DFT results

According to r²SCAN+rVV10, a shorted capacitor of wurtzite Zn0.67Mg0.33O (0001) between Al-ended RuAl(001) electrodes (8 cation planes thick, ordered alloy with zigzag chains of the rarer cation, CsCl-type RuAl strained to fit the film, abrupt single-domain model) (remark: the same calculation in HSE06 missed its lab check; the electrode is strained by up to 5.9%; sensitive to the k-mesh; carriers spilled into the film in r2SCAN+rVV10, so barriers and fields reflect a pinned band edge, not the interface) has an n-type Schottky barrier with polarisation pointing away from the interface of -0.30 eV, a Φn (P pointing toward the interface) of -0.63 eV, a Φp (P pointing away from the interface) of 2.45 eV and a hole barrier Φh at the interface with positive bound polarization charge of 2.78 eV.
At the PBEsol on r²SCAN+rVV10 geometries level, a shorted FeCAP made of (001)-oriented Pca21 Hf0.5Zr0.5O2 and (111)-oriented, tantalum-terminated TaN electrodes (8 cation layers thick, ordered alloy, rock-salt TaN strained to match the film, abrupt interfaces, single domain, polarization referenced to cubic fluorite, 1/2 extra F per outermost cation at the top interface, polarization pointing away from that interface) (remark: the same calculation in HSE06 missed its lab check; an electrode reconstructed) shows an n-type Schottky barrier with polarisation pointing away from the interface of 1.12 eV, a Φn (P pointing toward the interface) of 1.54 eV, a Φp (P pointing away from the interface) of 2.93 eV and a hole barrier Φh at the interface with positive bound polarization charge of 2.52 eV.
According to HSE06 band edges on the r²SCAN+rVV10 line-up, an orthorhombic (Pca2_1) HfO2(001) ferroelectric capacitor with W(110) electrodes at zero bias (8 cation planes thick, bcc W strained to fit the film, abrupt single-domain model, polarization counted from cubic fluorite, with 1/2 O added and 1/2 H added for each outermost cation at its top interface, polarized toward the top interface) (remark: this method missed its lab check) has an n-type Schottky barrier with polarisation pointing away from the interface of 2.23 eV, a Φn (P pointing toward the interface) of 2.50 eV, a Φp (P pointing away from the interface) of 3.90 eV and a hole barrier Φh at the interface with positive bound polarization charge of 3.64 eV.
According to PBEsol with a finer k-mesh on r²SCAN+rVV10 geometries, wurtzite Ga0.67Sc0.33N(0001) sandwiched between short-circuited Re(0001) electrodes (t = 8 cation layers, cation-ordered alloy (minority species in zigzag chains), Re (hcp) strained to lattice-match the film, monodomain state) (remark: the same calculation in HSE06 missed its lab check; an interface reacted) has an n-type Schottky barrier with polarisation pointing away from the interface of 1.32 eV, a Φn (P pointing toward the interface) of 1.43 eV, a Φp (P pointing away from the interface) of 1.68 eV and a hole barrier Φh at the interface with positive bound polarization charge of 1.57 eV.
At the PBEsol with a finer k-mesh on r²SCAN+rVV10 geometries level, a parallel-plate capacitor of wurtzite-type Al0.67Sc0.33N(0001) with both Mo(110) plates grounded (8 cation planes thick, ordered alloy with zigzag chains of the rarer cation, at +2% biaxial strain, bcc Mo strained to fit the film, abrupt single-domain model) (remark: the same calculation in HSE06 missed its lab check; the electrode is strained by up to 5.7%) shows an n-type Schottky barrier with polarisation pointing away from the interface of 0.58 eV, a Φn (P pointing toward the interface) of 0.80 eV, a Φp (P pointing away from the interface) of 1.79 eV and a hole barrier Φh at the interface with positive bound polarization charge of 1.57 eV.
According to LDA on r²SCAN+rVV10 geometries, a parallel-plate capacitor of wurtzite-type ZnO(0001) with both W(110) plates grounded (8-cation-layer film, bcc W coherently strained to the film, monodomain) (remark: the same calculation in HSE06 missed its lab check; an interface reacted; sensitive to the k-mesh; a band edge is near the Fermi level in r2SCAN+rVV10, so carriers may spill into the film) has an n-type Schottky barrier with polarisation pointing away from the interface of -0.91 eV, a Φn (P pointing toward the interface) of -0.76 eV, a Φp (P pointing away from the interface) of 1.66 eV and a hole barrier Φh at the interface with positive bound polarization charge of 1.51 eV.
According to r²SCAN+rVV10, a wurtzite Al0.67Sc0.33N(0001) film sandwiched between Ti-terminated TiN(111) electrodes under short-circuit conditions (8 cation planes thick, ordered alloy with zigzag chains of the minority cation, rock-salt TiN strained to the film, abrupt single-domain model, Pt replacing the metal in the electrode's first plane at the top interface, P pointing away from the top interface) (remark: the same calculation in HSE06 missed its lab check; the electrode is strained by up to 5.6%; an electrode reconstructed) has an n-type Schottky barrier with polarisation pointing away from the interface of 1.70 eV, a Φn (P pointing toward the interface) of 1.73 eV, a Φp (P pointing away from the interface) of 1.62 eV and a hole barrier Φh at the interface with positive bound polarization charge of 1.59 eV.
According to HSE06 band edges on the r²SCAN+rVV10 line-up, a shorted capacitor of polar (Pca21) Hf0.5Zr0.5O2 (111) between Pt(111) electrodes (6 cation planes thick, ordered alloy, fcc Pt strained to fit the film, abrupt single-domain model, polarization counted from cubic fluorite, with 1/2 O removed and 1/2 N added for each outermost cation at its top interface, polarized away from the top interface) (remark: this method missed its lab check) has an n-type Schottky barrier with polarisation pointing away from the interface of 2.48 eV, a Φn (P pointing toward the interface) of 2.73 eV, a Φp (P pointing away from the interface) of 3.28 eV and a hole barrier Φh at the interface with positive bound polarization charge of 3.02 eV.
According to r²SCAN+rVV10, a shorted capacitor of polar (Pca21) Hf0.5Zr0.5O2 (001) between Mo(110) electrodes (8 cation planes thick, ordered alloy, bcc Mo strained to fit the film, abrupt single-domain model, polarization counted from cubic fluorite, with Ru in place of the metal of the electrode's first plane at its top interface, polarized away from the top interface) (remark: the same calculation in HSE06 missed its lab check) has an n-type Schottky barrier with polarisation pointing away from the interface of 1.87 eV, a Φn (P pointing toward the interface) of 1.49 eV, a Φp (P pointing away from the interface) of 2.72 eV and a hole barrier Φh at the interface with positive bound polarization charge of 3.10 eV.
At the RPBE on r²SCAN+rVV10 geometries level, an orthorhombic (Pca2_1) Hf0.5Zr0.5O2(001) ferroelectric capacitor with W(110) electrodes at zero bias (8-cation-layer film, cation-ordered, strained bcc W electrodes matching the film, abrupt single domain, cubic fluorite taken as zero polarization, Ti in place of W in the top electrode's first plane, the top interface at the tail of P) (remark: the same calculation in HSE06 missed its lab check) shows an n-type Schottky barrier with polarisation pointing away from the interface of 1.00 eV, a Φn (P pointing toward the interface) of 1.83 eV, a Φp (P pointing away from the interface) of 3.17 eV and a hole barrier Φh at the interface with positive bound polarization charge of 2.35 eV.
At the LDA on r²SCAN+rVV10 geometries level, a shorted capacitor of tetragonal (P4mm) BaTiO3 (001) between Al(001) electrodes (16 cation planes thick, ending in TiO2 below and BaO above, fcc Al strained to fit the film, started as one domain, polarized toward the top interface, polarity named as it started) (remark: the same calculation in HSE06 missed its lab check; the film split into two opposed domains, so its polarization and field are only means; an electrode reconstructed; carriers spilled into the film in r2SCAN+rVV10, so barriers and fields reflect a pinned band edge, not the interface; rough, as the potential in the film isn't linear) shows an n-type Schottky barrier with polarisation pointing away from the interface of -0.22 eV, a Φn (P pointing toward the interface) of -0.61 eV, a Φp (P pointing away from the interface) of 1.93 eV and a hole barrier Φh at the interface with positive bound polarization charge of 2.31 eV.
At the LDA on r²SCAN+rVV10 geometries level, wurtzite AlN(0001) sandwiched between short-circuited Ru(0001) electrodes (8 cation planes thick, hcp Ru strained to fit the film, abrupt single-domain model, with 2/3 N added for each outermost cation at its top interface, polarized away from the top interface) (remark: the same calculation in HSE06 missed its lab check) shows an n-type Schottky barrier with polarisation pointing away from the interface of 1.49 eV, a Φn (P pointing toward the interface) of 2.74 eV, a Φp (P pointing away from the interface) of 2.86 eV and a hole barrier Φh at the interface with positive bound polarization charge of 1.61 eV.
According to TASK on r²SCAN+rVV10 geometries, a shorted capacitor of polar (Pca21) HfO2 (001) between Mo(110) electrodes (8 cation planes thick, bcc Mo strained to fit the film, abrupt single-domain model, polarization counted from cubic fluorite, with 1 O removed for each outermost cation at its top interface, polarized toward the top interface) (remark: the same calculation in HSE06 missed its lab check) has an n-type Schottky barrier with polarisation pointing away from the interface of 2.14 eV, a Φn (P pointing toward the interface) of 0.85 eV, a Φp (P pointing away from the interface) of 3.64 eV and a hole barrier Φh at the interface with positive bound polarization charge of 4.93 eV.
According to HSE06 band edges on the r²SCAN+rVV10 line-up, a wurtzite Al0.75Y0.25N(0001) film sandwiched between Zr-terminated ZrN(111) electrodes under short-circuit conditions (monodomain ordered-alloy ferroelectric (zigzag minority-cation chains) 8 cation layers thick, B1 ZrN constrained to its in-plane lattice, abrupt interfaces) (remark: this method missed its lab check; carriers spilled into the film in r2SCAN+rVV10, so barriers and fields reflect a pinned band edge, not the interface) has an n-type Schottky barrier with polarisation pointing away from the interface of -0.39 eV, a Φn (P pointing toward the interface) of 1.39 eV, a Φp (P pointing away from the interface) of 4.41 eV and a hole barrier Φh at the interface with positive bound polarization charge of 2.63 eV.
At the PBEsol with a finer k-mesh on r²SCAN+rVV10 geometries level, a shorted FeCAP made of (001)-oriented Pca21 Hf0.5Zr0.5O2 and (111)-oriented, nitrogen-terminated TiN electrodes (8 cation planes thick, ordered alloy, rock-salt TiN strained to fit the film, abrupt single-domain model, polarization counted from cubic fluorite, with 1 O removed for each outermost cation at its top interface, polarized away from the top interface) (remark: the same calculation in HSE06 missed its lab check) shows an n-type Schottky barrier with polarisation pointing away from the interface of 2.03 eV, a Φn (P pointing toward the interface) of 4.01 eV, a Φp (P pointing away from the interface) of 2.10 eV and a hole barrier Φh at the interface with positive bound polarization charge of 0.12 eV.
According to TASK on r²SCAN+rVV10 geometries, a shorted capacitor of tetragonal (P4mm) PbTiO3 (001) between Au(001) electrodes (17 cation planes thick, ending in PbO, fcc Au strained to fit the film, abrupt single-domain model) (remark: the same calculation in HSE06 missed its lab check; the electrode is strained by up to 5.7%) has an n-type Schottky barrier with polarisation pointing away from the interface of 1.89 eV, a Φn (P pointing toward the interface) of 0.50 eV, a Φp (P pointing away from the interface) of 0.60 eV and a hole barrier Φh at the interface with positive bound polarization charge of 1.99 eV.
At the TASK on r²SCAN+rVV10 geometries level, a shorted capacitor of polar (Pca21) HfO2 (001) between Ti-ended TiN(111) electrodes (8 cation planes thick, rock-salt TiN strained to fit the film, abrupt single-domain model, polarization counted from cubic fluorite, with 1/2 O added and 1/2 H added for each outermost cation at its top interface, polarized away from the top interface) (remark: the same calculation in HSE06 missed its lab check) shows an n-type Schottky barrier with polarisation pointing away from the interface of 1.50 eV, a Φn (P pointing toward the interface) of 1.63 eV, a Φp (P pointing away from the interface) of 4.35 eV and a hole barrier Φh at the interface with positive bound polarization charge of 4.22 eV.
According to RPBE on r²SCAN+rVV10 geometries, a shorted capacitor of tetragonal (P4mm) PbTiO3 (001) on SrO-ended SrRuO3(001) and under SrO-ended SrVO3(001) (17 cation planes thick, ending in TiO2, cubic perovskite SrRuO3 and cubic perovskite SrVO3 strained to fit the film, abrupt single-domain model, polarized away from the top interface) (remark: the same calculation in HSE06 missed its lab check; carriers spilled into the film in r2SCAN+rVV10, so barriers and fields reflect a pinned band edge, not the interface) has an n-type Schottky barrier with polarisation pointing away from the interface of 0.82 eV, a Φn (P pointing toward the interface) of -0.29 eV, a Φp (P pointing away from the interface) of 0.88 eV and a hole barrier Φh at the interface with positive bound polarization charge of 1.98 eV.
According to LDA on r²SCAN+rVV10 geometries, the Au(001)/P4mm-PbZr0.5Ti0.5O3(001)/Au(001) junction in short circuit (16 cation planes thick, ending in (Zr,Ti)O2 below and PbO above, ordered alloy, fcc Au strained to fit the film, abrupt single-domain model, polarized away from the top interface) (remark: the same calculation in HSE06 missed its lab check; sensitive to the k-mesh) has an n-type Schottky barrier with polarisation pointing away from the interface of 2.02 eV, a Φn (P pointing toward the interface) of 0.49 eV, a Φp (P pointing away from the interface) of 0.34 eV and a hole barrier Φh at the interface with positive bound polarization charge of 1.87 eV.
According to LDA on r²SCAN+rVV10 geometries, a shorted capacitor of wurtzite Al0.67Sc0.33N (0001) on Pt(111) and under Hf-ended HfN(111) (8 cation planes thick, ordered alloy with zigzag chains of the rarer cation, fcc Pt and rock-salt HfN strained to fit the film, abrupt single-domain model, polarized away from the top interface) (remark: the same calculation in HSE06 missed its lab check) has an n-type Schottky barrier with polarisation pointing away from the interface of 0.66 eV, a Φn (P pointing toward the interface) of 1.87 eV, a Φp (P pointing away from the interface) of 2.20 eV and a hole barrier Φh at the interface with positive bound polarization charge of 0.99 eV.
According to LDA on r²SCAN+rVV10 geometries, a shorted capacitor of wurtzite Al0.67Sc0.33N (0001) between W(110) electrodes (10 cation planes thick, ordered alloy with zigzag chains of the rarer cation, bcc W strained to fit the film, abrupt single-domain model) (remark: the same calculation in HSE06 missed its lab check) has an n-type Schottky barrier with polarisation pointing away from the interface of 0.71 eV, a Φn (P pointing toward the interface) of 1.17 eV, a Φp (P pointing away from the interface) of 2.09 eV and a hole barrier Φh at the interface with positive bound polarization charge of 1.63 eV.
At the LDA on r²SCAN+rVV10 geometries level, a shorted FeCAP made of (001)-oriented Pca21 ZrO2 and (111)-oriented, titanium-terminated TiN electrodes (8 cation planes thick, rock-salt TiN strained to fit the film, abrupt single-domain model, polarization counted from cubic fluorite, with 1/2 N added for each outermost cation at its top interface, polarized away from the top interface) (remark: the same calculation in HSE06 missed its lab check; a band edge is near the Fermi level in r2SCAN+rVV10, so carriers may spill into the film; electrons in the film probably pin an interface's barrier) shows an n-type Schottky barrier with polarisation pointing away from the interface of 0.78 eV, a Φn (P pointing toward the interface) of 0.25 eV, a Φp (P pointing away from the interface) of 3.04 eV and a hole barrier Φh at the interface with positive bound polarization charge of 3.58 eV.
At the PBEsol with a finer k-mesh on r²SCAN+rVV10 geometries level, a shorted capacitor of polar (Pca21) Hf0.5Zr0.5O2 (001) between CoSi2(110) electrodes (8 cation planes thick, ordered alloy, fluorite-type CoSi2 strained to fit the film, abrupt single-domain model, polarization counted from cubic fluorite) (remark: the same calculation in HSE06 missed its lab check) shows a Φn (P pointing toward the interface) of 1.70 eV.
According to PBEsol on r²SCAN+rVV10 geometries, a shorted MIM capacitor with a monoclinic (P21/c) ZrO2(001) dielectric and Ir(110) electrodes (film of 8 cation layers held to the polar phase's cell, 2-fold axis a along the polar phase's long axis, face-centred cubic Ir in-plane strained to the film, abrupt, single domain) (remark: the same calculation in HSE06 missed its lab check) has an n-type Schottky barrier height ΦBn (mean of the two interfaces) of 1.17 eV and an average p-type Schottky barrier height of the two interfaces of 2.46 eV.
At the r²SCAN+rVV10 level, a shorted capacitor of wurtzite Al0.67Sc0.33N (0001) between Pd(110) electrodes (8 cation planes thick, ordered alloy with zigzag chains of the rarer cation, fcc Pd strained to fit the film, abrupt single-domain model) (remark: the same calculation in HSE06 missed its lab check; the electrode is strained by up to 5.6%; an electrode reconstructed) shows an n-type Schottky barrier with polarisation pointing away from the interface of 2.20 eV, a Φn (P pointing toward the interface) of 1.43 eV, a Φp (P pointing away from the interface) of 0.83 eV and a hole barrier Φh at the interface with positive bound polarization charge of 1.61 eV.
At the spin-polarized r²SCAN+rVV10 on geometries relaxed without spin level, an IrAl(001)/PbZr0.5Ti0.5O3(001)/IrAl(001) capacitor (P4mm film, Ir-terminated electrodes) under short-circuit boundary conditions (17 cation planes thick, ending in PbO, ordered alloy, CsCl-type IrAl strained to fit the film, abrupt single-domain model) (remark: the same calculation in HSE06 missed its lab check; the electrode is strained by up to 5.7%) shows an n-type Schottky barrier with polarisation pointing away from the interface of 1.16 eV, a Φn (P pointing toward the interface) of 1.32 eV, a Φp (P pointing away from the interface) of 1.64 eV and a hole barrier Φh at the interface with positive bound polarization charge of 1.48 eV.
According to HSE06 band edges on the r²SCAN+rVV10 line-up, the Fe(001)/P4mm-BaTiO3(001)/Fe(001) junction in short circuit (16 cation planes thick, ending in TiO2 below and BaO above, bcc Fe strained to fit the film, abrupt single-domain model, polarized away from the top interface, reached by spontaneous reversal from the opposite polarity) (remark: this method missed its lab check; carriers spilled into the film in r2SCAN+rVV10, so barriers and fields reflect a pinned band edge, not the interface) has an n-type Schottky barrier with polarisation pointing away from the interface of 0.28 eV, a Φn (P pointing toward the interface) of 0.25 eV, a Φp (P pointing away from the interface) of 3.05 eV and a hole barrier Φh at the interface with positive bound polarization charge of 3.08 eV.
At the LDA on r²SCAN+rVV10 geometries level, a metal–ferroelectric–metal stack (P4mm PbZr0.5Ti0.5O3 (001) film, TiC (001) electrodes, short-circuited) (17 cation planes thick, ending in PbO, ordered alloy, rock-salt TiC strained to fit the film, abrupt single-domain model) (remark: the same calculation in HSE06 missed its lab check; the electrode is strained by up to 7.7%; a band edge is near the Fermi level in r2SCAN+rVV10, so carriers may spill into the film) shows an n-type Schottky barrier with polarisation pointing away from the interface of 1.24 eV, a Φn (P pointing toward the interface) of -0.05 eV, a Φp (P pointing away from the interface) of 1.12 eV and a hole barrier Φh at the interface with positive bound polarization charge of 2.41 eV.
According to PBEsol on r²SCAN+rVV10 geometries, a shorted capacitor of polar (Pca21) ZrO2 (111) between Ru(0001) electrodes (6 cation planes thick, hcp Ru strained to fit the film, abrupt single-domain model, polarization counted from cubic fluorite, with 1/2 O added for each outermost cation at its top interface, polarized toward the top interface) (remark: the same calculation in HSE06 missed its lab check) has an n-type Schottky barrier with polarisation pointing away from the interface of 1.43 eV, a Φn (P pointing toward the interface) of 1.90 eV, a Φp (P pointing away from the interface) of 2.40 eV and a hole barrier Φh at the interface with positive bound polarization charge of 1.94 eV.
At the LDA on r²SCAN+rVV10 geometries level, the Rh(001)/P4mm-KNbO3(001)/Rh(001) junction in short circuit (tFE = 16 cation layers, NbO2 bottom termination, KO top termination, fcc Rh strained to the FE lattice, sharp interfaces, single domain, P↑ (spontaneously flipped from P↓)) (remark: the same calculation in HSE06 missed its lab check; a band edge is near the Fermi level in r2SCAN+rVV10, so carriers may spill into the film) shows an n-type Schottky barrier with polarisation pointing away from the interface of 0.07 eV, a Φn (P pointing toward the interface) of -0.06 eV, a Φp (P pointing away from the interface) of 1.45 eV and a hole barrier Φh at the interface with positive bound polarization charge of 1.58 eV.
According to LDA on r²SCAN+rVV10 geometries, a parallel-plate capacitor of wurtzite-type Al0.67Sc0.33N(0001) with both Au(001) plates grounded (single-domain ordered-alloy slab with 8 cation planes, minority cations forming zigzag chains, fcc gold strained to fit the slab, atomically abrupt interfaces) (remark: the same calculation in HSE06 missed its lab check) has an n-type Schottky barrier with polarisation pointing away from the interface of 1.66 eV, a Φn (P pointing toward the interface) of 1.09 eV, a Φp (P pointing away from the interface) of 0.89 eV and a hole barrier Φh at the interface with positive bound polarization charge of 1.47 eV.
At the TASK on r²SCAN+rVV10 geometries level, an orthorhombic (Pca2_1) ZrO2(001) ferroelectric capacitor with W(110) electrodes at zero bias (8 cation monolayers, bcc W strained onto the film, atomically abrupt single-domain film, P referred to the centrosymmetric cubic fluorite structure, at the upper interface 1/2 O removed and 1/2 N added per outermost cation, P pointing to the upper interface) (remark: the same calculation in HSE06 missed its lab check) shows an n-type Schottky barrier with polarisation pointing away from the interface of 1.84 eV, a Φn (P pointing toward the interface) of 1.63 eV, a Φp (P pointing away from the interface) of 3.29 eV and a hole barrier Φh at the interface with positive bound polarization charge of 3.50 eV.